Simulation summary

compound & symmetry & system & functional & remark & mean electron effective mass [electron masses] \\
\hline
triclinic Ag$_2$Zn$_2$InGaS$_6$ & P1 & - & PBEsol & - & 0.13 \\
trigonal MgMn$_2$O$_8$ & P$\bar{3}$m1 & 2D slab, 2-layer-thick film & HSE06+D3 & doubtful & 5.90 \\